{"formula": "Zn(C2H5)(ads) → Zn(ads) + C2H5(ads) on W(110)", "xc": "harmonic transition-state theory on rev-vdW-DF2", "remark": "this method missed its lab check on barriers", "decadic logarithm of the forward rate coefficient in s⁻¹ at 200 °C": 9.6, "decadic logarithm of the forward rate coefficient in s⁻¹ at 300 °C": 10.0, "decadic logarithm of the forward rate coefficient in s⁻¹ at 400 °C": 10.2, "log10 of the reverse rate constant in s⁻¹ at 300 °C, per site at unit coverages": 4.9}
{"formula": "adlayer of atomic F on Si-terminated PtSi(011) (axes b < a < c)", "case": "periodic surface cell of 1.58 square nanometres", "xc": "rev-vdW-DF2", "remark": "not checked against measurements; the surface itself rearranges; at best metastable in rev-vdW-DF2; may be far too high, as forms that rebuild the surface were set aside", "E_form per adsorbate (mean, 11.4 nm⁻², F2(g) reference) [eV]": -3.66}
{"formula": "w-GaN:In with In at 4.17% of cation sites", "case": "fully relaxed, single Ga46In2N48 SQS", "xc": "LDA", "remark": "not checked against measurements", "unit-cell edge length a [Å]": 3.167, "c-axis length [Å]": 5.162}
{"formula": "first intermediate in the aqueous cleavage of the Si-Si bond of Si(OH)F-Si on an edge of a ten-atom cage cut from silicon and capped with H, as on a (100) face (a cluster model of silicon) by HF", "case": "3 further explicit waters, etchant at 1 mol/L, associative path; at this point: adduct", "xc": "B3LYP-D4/C-PCM", "length of the Si–Si bond to the leaving group [Å]": 2.359}
{"formula": "amorphous InGaZnO4", "case": "O atom (bonded to 2 In and 1 Ga at 1.79 to 2.18 Å), defect-free, quenched sample 7", "xc": "HSE06 on r2SCAN geometries", "remark": "such values missed their lab check; a learned potential made the glass", "¹⁷O C_Q [MHz]": 3.79}
{"formula": "amorphous indium gallium zinc oxide with an atomic ratio of In:Ga:Zn = 5:1:6", "case": "O atom (bonded to 2 In and 2 Zn; 3.09 Å from the defect) at an O vacancy (charge 0; the missing O was bonded to 2 In and 2 Zn; nearest metals Zn at 2.1 Å, In at 2.3 Å, Zn at 2.3 Å, In at 2.5 Å and Zn at 2.9 Å)", "xc": "r²SCAN", "remark": "such values missed their lab check; a learned potential made the glass; it may ionize in a larger cell", "¹⁷O C_Q [MHz]": -3.18, "asymmetry parameter of the nuclear quadrupole interaction": 0.51}
{"formula": "gas-phase dissociative ionization e⁻ + SbH2(SMe) → SbH2⁺ + SMe + 2 e⁻", "xc": "CCSD(T)//ωB97X-D3(BJ)", "remark": "not checked against measurements", "0 K thermochemical threshold energy [eV]": 10.93}
{"formula": "pre-reaction complex of the gas-phase ligand exchange Co(CH2CHCH2)(CO)3 + Al(CH3)2Cl → CoCl(CO)3 + Al(CH2CHCH2)(CH3)2", "case": "spin-zero state", "xc": "ωB97X-D3(BJ)", "Al–C distance (bond formed in the reaction) [Å]": 3.09, "MBO(Al–C) for the bond formed during the reaction": 0.04}